Simulation summary

otherwise Cl-saturated Ge(001)(2×1), reaction SnH4(g) → SnH3* + H* (dissociative adsorption) at the two atoms of one dimer (bare Ge and bare Ge), 2.56 nm² simulation cell / r2SCAN+rVV10 / d(Sn-Ge) of the new bond, product: 2.64 angstrom / d(H-Ge) of the new bond, product: 1.53 angstrom